Calculations on Tl3ErSc2Se6 [C2/m] with r²SCAN+rVV10 shifted to the HSE06 gap yield a long-wavelength limit of the optical refractive index n∞ of 2.87, an ε∞ of 8.25, a refractive index n (λ = 589 nm) of 3.24, a double refraction at long wavelengths of 0.142, a Δn at 589 nm of 0.240 and a direct-transition absorption onset at α = 1 × 10⁴ cm⁻¹ of 2.35 eV.